formula	case	functional	result
4H-silicon carbide	silicon-hydrogen pair (Si(C)–H(i)), 4H polytype, charge -1, Cs symmetry, local vibrational mode: the highest of 3, mainly a stretch of Si-H	PBEsol at r2SCAN's lattice	ω_harm 1863 cm-1
C2H4 adsorbed on bare Cu(111)	coverage 1.14 per nm², intact	r2SCAN+rVV10	substrate deformation energy E_def,sub 0.09 eV; E_def(adsorbate) 0.20 eV; E_int between the deformed adsorbate and surface -0.92 eV; nonlocal correlation contribution to the adsorption energy (dispersion) -0.26 eV; zero-point vibrational energy difference upon adsorption 0.03 eV; highest-frequency harmonic mode of the adsorbate 3201 cm-1